La on Hf's site in HfO2 (Pca21) (charge 0, spin 1/2, about C1 symmetry, nucleus: O with 1 O at 2.08 Å, 2 Hf at 2.09 to 2.10 Å and 1 La at 2.32 Å, with the most spin) was studied in DFT-HSE06 (remark: a lower, rearranged state exists; the electron may be partly the host's own), where its principal ¹⁷O hyperfine value (smallest in size) equals 28.7 MHz, its principal ¹⁷O hyperfine value (middle in size) equals 29.7 MHz, its principal ¹⁷O hyperfine value (largest in size) equals -232 MHz and its core-polarization part of the isotropic ¹⁷O hyperfine coupling equals 74.7 MHz.
Ga on Al's site next to La on Al's site in alpha-Al2O3 (R-3c) (charge +1, spin 1/2, about C1 symmetry, nucleus: O with 4 Al at 1.86 to 1.99 Å, 2.52 Å from the atom with the most spin) was studied in DFT-HSE06, where its principal ¹⁷O hyperfine value (smallest in size) equals 1.44 MHz, its principal ¹⁷O hyperfine value (middle in size) equals 1.48 MHz, its principal ¹⁷O hyperfine value (largest in size) equals -21.1 MHz and its core-polarization part of the isotropic ¹⁷O hyperfine coupling equals 6.04 MHz.